Calculations on tellurium-site iodine (I_{Te}) (site 3 of 4) in WMo2VTe8 [Pmm2] (1 in every 16 substituted) with HSE06 yield a total spin moment ms of the cell of 1 Bohr magnetons and a highest spin moment of any atom of 1.800 Bohr magnetons.
With PBEsol, we obtain for neutral antisite lanthanum on the barium sublattice (La_{Ba}) in BaLa2Se3 [P-3m1] (relative to the pure elements, supercell of 24 atoms) a defect formation energy of 0.31 eV.